Calculated properties

1. ordered PbTe0.5S0.5(110) surface (space group P4/mmm, #123), 6.3 Å film: HSE06@PBE electron affinity 3.44 eV
2. Zr2AlN MAX phase(10-10) surface, 14.1 Å film: DFT-PBE surface energy 2.18 J/m2
3. ordered FeS0.5Se0.5 (space group P4mm, #99), ultrathin sheet, 5 layers: PBE+D3(BJ) (remark: doubtful) work function 4.80 eV
4. TaPt3 (space group Pmmn, #59): DFT-PBEsol density of states within about 0.4 eV of the Fermi level 0.539 states/eV per atom
5. ordered Hf0.5Zr0.5O2(010) surface (space group P21/m, #11), 7.1 Å film: DFT-HSE06 theoretical smallest direct gap 5.270 eV
6. Nb2C (space group P-3m1), (10-10) surface, 5.4 Å film: DFT-PBE density of states within about 0.2 eV of the Fermi level 1.036 states/eV per atom
7. In, slab cut parallel to the (100) plane, about 8 Å thick, with Sn for the outermost In: DFT-PBE (remark: doubtful) density of states within about 0.2 eV of the Fermi level 0.468 states/eV per atom
8. Ta2O5(010) surface (space group Cmmm, #65), 13.1 Å film: DFT-PBE mean distance to the nearest neighbour 1.944 Å, distance between the film's outermost nuclei 11.10 Å, shortest distance between two atoms 1.894 Å
9. orthorhombic MgSiN2(010) surface, 6.5 Å film: DFT-PBEsol electron affinity 2.78 eV
10. Au3CuSn4(100) surface (space group C2/m, #12), 10.8 Å film: PET-MAD-S 1.6 (machine-learned potential) surface energy 0.89 J/m2
11. TaNbO5 (space group Pm, #6), point defect V_O× (site 5 of 5), 28-atom cell, from the pure elements: WC (remark: doubtful: it includes the strain energy of another functional's geometry) formation energy 5.96 eV
12. rock-salt YS(001) surface (space group Fm-3m, #225), 11.1 Å film: r²SCAN+rVV10 theoretical band gap 0.00 eV [experimental value: bulk YS (Fm-3m): band gap 0 eV (a metal, no gap)]
13. wurtzite CdTe(10-10) surface, 16.2 Å film: DFT-HSE06 ionization potential 5.78 eV [experimental value: CdTe (F-43m): ionisation energy 5.9 eV (photoemission threshold)]
14. CoZnTe2 (space group P-4m2, #115), point defect Co_i×, under +3% of biaxial strain in the (001) plane, 32-atom cell: DFT-PBEsol largest shift of a host atom 0.085 Å
15. ordered Si0.5Ge0.375Sn0.125 (space group P3m1, #156), point defect V_Ge× (next to 4 Si), 32-atom cell, from the pure elements: DFT (LDA) (remark: doubtful: it includes the strain energy of another functional's geometry) formation energy 3.22 eV
16. LiSr3CaGaAs4 (space group Cm): PET-OMat-S (machine-learned potential) shear modulus (Hill average) 22.43 GPa, Young's modulus (Hill average) 56.01 GPa, highest zone-centre vibration of the computed cell 443.8 cm⁻¹, energy of mixing from LiCa4GaAs4 and LiSr4GaAs4 in the Cm structure -11.88 meV/atom
17. Pb2SnTiO6 (space group P4mm), Sc substituting for Sn, 1 in 4: DFT (LDA) (remark: doubtful: it includes the strain energy of another functional's geometry) substitution energy -4.15 eV
18. B2 RuAl: r²SCAN+rVV10 (remark: doubtful: it includes the strain energy of another functional's geometry) formation energy -0.71 eV/atom [experimental value: formation enthalpy -120 kJ/mol]
19. TlGaSeS (space group Fmmm): DFT-PBE formation energy -0.60 eV/atom
20. CaF2, slab cut parallel to the (111) plane, about 9 Å thick, with Cl for the outermost F: MS2 theoretical band gap 5.96 eV
21. YAlO3, slab cut parallel to the (11-20) plane, about 8 Å thick (on the ordered crystal's own axes), with S for the outermost O: BLYP ionization potential 7.03 eV
22. PdNi (space group P-6m2, #187): MEAM (force field) bulk modulus 185 GPa
23. W2MoSi6, slab cut parallel to the (001) plane, about 10 Å thick ({100} on the underlying tetragonal axes), with Ta for the outermost W: DFT-PBE density of states within about 0.2 eV of the Fermi level 0.457 states/eV per atom
24. ordered Sn0.5Ge0.5Sb (space group I-42d, #122): DFT (LDA) volume 25.6 Å³/atom